DFT-r2SCAN gives monoclinic LiNbO₂ (Cm, No. 8) a ρ_calc of 5.56 g/cc, a signed distance to the hull of all other phases (positive above) of 163 meV atom⁻¹ and a cohesive energy of the solid of 5.87 eV atom⁻¹.